Computed values

When a (11-20)-oriented surface of ordered Cd0.6Zn0.4S0.4Te0.6 (R3m) (film thickness 6.4 Å) is calculated with HSE12s, the electron affinity χ is 3.52 eV. We ran GGA-PBEsol on a (11-20)-oriented surface of ZnGaInO4 (R3m) (film thickness 6.6 Å) and found that its electron affinity χ is 4.79 eV. When a sheet of Pt2SnTiSe8 is calculated with HSE03, the electron affinity χ is 4.66 eV. We ran HSE06 on a (001)-oriented surface of wolframite-type NbGaO4 (film thickness 12.4 Å) and found that its electron affinity χ is 3.61 eV. When the (110) surface of KHgTlTe (F-43m) (11.3 Å film) is calculated with vdW-DF-cx (remark: doubtful: the cells may differ in a second way, such as a distortion that only some of them made, so their differences needn't come from the stated change), the electron affinity χ is 2.13 eV. When a (110)-oriented surface of In2KClBr2 (I4/mmm) (film thickness 12.9 Å) is calculated with HSE06, the electron affinity χ is 2.20 eV. We ran r²SCAN on a (001)-oriented surface of Sc2Se3 (Fddd) (film thickness 17.1 Å) and found that its electron affinity χ is 4.31 eV. When a (11-20)-oriented surface of LaNa3Cl6 (R-3) (film thickness 10.5 Å) is calculated with HSE06, the electron affinity χ is 2.15 eV. We ran GAM on a (110)-oriented surface of Al2CO (I-42d) (film thickness 4.7 Å) and found that its electron affinity χ is 4.03 eV. We ran HSE06 on a (010)-oriented surface of ordered AlP0.2As0.2Sb0.6 (Imm2) (film thickness 4.2 Å) and found that its electron affinity χ is 3.58 eV. When a sheet of PtVSe3Te (Pm) (layer count 1) is calculated with r2SCAN+D3(BJ)+SOC (remark: doubtful), the electron affinity χ is 5.25 eV. When a (110) film of Ti2La2O7 (approximately 12 Å thick, indexed in the ordered unit cell, with Se on the outermost O sites) is calculated with GGA-PBEsol, the electron affinity χ is 3.51 eV. When a sheet of BiSbS3 (C2/m) (layer count 2) is calculated with PBEsol+D3(BJ), the electron affinity χ is 4.90 eV. We ran r²SCAN on a (010)-oriented surface of ordered In0.8Al0.2P0.8Sb0.2 (Imm2) (film thickness 8.4 Å) and found that its electron affinity χ is 3.93 eV. We ran HSE06 on a (100)-oriented surface of ordered In0.8Al0.2P0.6Sb0.4 (I-4m2) (film thickness 4.3 Å) and found that its electron affinity χ is 3.56 eV. When the (10-10) surface of MgPb3S2Se2 (R-3m) (5.9 Å film) is calculated with r²SCAN, the electron affinity χ is 3.87 eV. We ran HSE06 on a (010)-oriented surface of InZnGeAs3 (Cm) (film thickness 6.1 Å) and found that its electron affinity χ is 4.60 eV. We ran r2SCAN+D3(BJ) on a sheet of YClBr2 (C2/m) (layer count 5) and found that its electron affinity χ is 3.44 eV. When a sheet of HfAg2Cl6 (P-31m) (layer count 3) is calculated with HISS+SOC (remark: doubtful: the cell may not be fully relaxed), the electron affinity χ is 3.72 eV. When a (110)-oriented surface of PbTlBr3 (Cmcm) (film thickness 12.4 Å) is calculated with HSE06, the electron affinity χ is 3.18 eV. We ran HSE12s on a (100)-oriented surface of Ca3N2 (C2/m) (film thickness 12.1 Å) and found that its electron affinity χ is 1.76 eV. We ran HSE06 on a (100)-oriented surface of ZnBaO2 (Pna21) (film thickness 15.8 Å) and found that its electron affinity χ is 0.63 eV. When the (11-20) surface of BaTiF6 (R-3m) (11.1 Å film) is calculated with HISS+SOC, the electron affinity χ is 3.92 eV. When a (010)-oriented surface of P4N6O (Pnnm) (film thickness 10.3 Å) is calculated with HSE06, the electron affinity χ is 3.69 eV.